Simulation summary

La3FeGa3Ge2 in P-62m, (10-10) surface, 12.3 Å film by hybrid DFT (HSE06) (remark: doubtful) => density of states within about 0.2 eV of the Fermi energy 0.147 states/eV per atom
SrZrP₂O₈ in P1̄ by DFT-PBEsol => calculated largest spacing between adjacent energy levels near the Fermi level 4.355 eV, calculated occupied-unoccupied gap 4.355 eV